SrBa7Ge4As8 [P1] was studied in PET-OMAD-S (machine-learned potential), where its transverse speed of sound in a polycrystal equals 1.955 km/s and its elastic Debye temperature equals 207.9 K.
Within PBEsol, the point defect V_{Ge}⁰ in Sc2MgGe2 [P4/mbm] (30 atoms per supercell, pure elements as reference) is found to have a formation energy of 2.29 eV.
Pt2Hf3Sc [Pmc21] was studied in MS0, where its computed band gap equals 0.00 eV.
Within PBEsol, η-Ti3N2(11-20) surface [R-3m] (4.5 Å thin film) is found to have a surface energy of 2.83 J/m².
The point defect As_{Si} (next to 6 Si) in GeSi7 [R-3m] (1 of 28 replaced) was studied in r2SCAN, where its density of states within about 0.4 eV of the Fermi level equals 0.416 states/eV per atom.
Within r2SCAN, the point defect Mg_{Ca}⁰ (next to 3 Ag, 6 Ca and 5 Mg) in AgMg2Ca3 [C2/m] (periodic cell with 36 atoms) is found to have a density of states within about 0.4 eV of the Fermi level of 0.709 states/eV per atom.
Within PBEsol, Sn3Mg2Pb3S8 [Cm] is found to have a formation energy of -0.71 eV per atom.
The point defect H_{i}⁰ in IrLaGe [P63/mmc] (24 atoms per supercell, pure elements as reference) was studied in r2SCAN, where its formation energy equals -0.29 eV.
La2Ir3Ga [R-3m] was studied in r2SCAN+rVV10, where its density of states within about 0.4 eV of the Fermi level equals 0.509 states/eV per atom.
Within SOGGA, ZnAg4Sc5(101) surface [P4/mmm] (13.2 Å thin film) is found to have a computed band gap of 0.00 eV.
Within HSE06, the point defect Co_{Al} in AlGaMg3N4 [Cc] (1 of 4 replaced) is found to have a computed widest gap near the Fermi level of 2.221 eV, a computed gap between filled and empty levels of 2.221 eV, a net spin moment of the cell of 4 μB and a largest spin moment on one atom of 2.772 μB.
Within PBEsol, a thin (11-20)-oriented layer of Sn2Zn2LaMg2 (film thickness ~9 Å, plane indexed on the ordered lattice, In replacing the outermost Mg atoms) is found to have a computed band gap of 0.00 eV.
Within PBEsol, Au substituting for Sn in PbSn2HgTe4 [Pmmm] (1 in 8) is found to have a substitution energy of 0.91 eV.
Within r2SCAN, the point defect Ca_{Sr} (next to 1 Au and 2 Pd) in AuPd5Sr8 [I-4] (1 of 16 replaced) is found to have a substitution energy of -0.04 eV.
A neutral La vacancy in LaNi3Cu2 [P6/mmm] (36-atom cell) was studied in r2SCAN, where its mean outward shift of the defect site's first shell of neighbours equals -0.044 Å and its largest shift of a host atom equals 0.442 Å.
Within PBEsol, the (100) surface of BaAg2InSe4 [I-42m] (3.6 Å film) is found to have a density of states within about 0.2 eV of the Fermi level of 1.328 states/eV per atom.
Within PBEsol, a neutral Se-on-Sn antisite (next to 6 S) in Hf2Sn2S7Se [Pm] (24-atom cell, from the pure elements) (remark: doubtful: it includes the strain energy of another functional's geometry) is found to have a formation energy of 1.43 eV.
Within PBEsol, Zn2Pd9W [P4/mmm] is found to have a bulk modulus of 198 GPa.
Within PBEsol, the point defect F_{C} in rock-salt HfC (1 of 16 replaced) (remark: doubtful) is found to have a substitution energy of -2.85 eV.
RhZrAs(110) surface [F-43m] (4.3 Å thin film) was studied in r2SCAN+rVV10, where its computed band gap equals 0.39 eV.
Within PBEsol, AgCs3O [P63/mmc] is found to have a volume of 38.6 Å³ per atom.
Pb3SeTe2 [P-1] was studied in GW (G0W0 from r2SCAN), where its computed widest gap near the Fermi level equals 0.911 eV and its computed gap between filled and empty levels equals 0.911 eV.
A 2D sheet of TeAsCl [P3m1] (2 monolayers) was studied in HISS, where its computed band gap equals 0.81 eV.
Within PBEsol+DMFT, Al substituting for Fe in MnFePt2Ni4 [C2/m] (1 in 4) is found to have a largest lasting moment of a d shell in the paramagnet of 3.522 μB and a largest instantaneous moment of a d shell of 3.685 μB.
Within r2SCAN, CuCsFr3Br3 [Amm2] is found to have a bulk modulus of 10 GPa.
In4P3As(11-20) surface [P3m1] (4.2 Å thin film) was studied in PBEsol+D3(BJ), where its electron affinity equals 3.48 eV.
Within LDA, tetragonal CuSrO2 is found to have a density of states within about 0.4 eV of the Fermi level of 0.242 states/eV per atom.
Ni6CoFe3 [P21/m] was studied in r2SCAN, where its volume equals 10.9 Å³ per atom.
The point defect Re_{Mn} in MnK2H6 [Fm-3m] (1 of 4 replaced) was studied in r2SCAN, where its net spin moment of the cell equals 10 μB and its largest spin moment on one atom equals 2.572 μB.
ZnCd2MgS4 [R3m] was studied in SevenNet-l3i5+D3(BJ) (machine-learned potential), where its bulk modulus equals 62 GPa.
The point defect Ni_{V} in VN [I41md] (1 of 18 replaced) was studied in r2SCAN-L (remark: doubtful: it includes the strain energy of another functional's geometry), where its substitution energy equals 4.11 eV.
Within r2SCAN, GaIn3Sr2S8 [P222] is found to have a hole mass (harmonic mean over directions) of 0.948 m_e, a median energy of the optical transitions of 6.349 eV and an energy of mixing from SrIn2S4 and SrGa2S4 in the I422 structure of 7.720 meV/atom.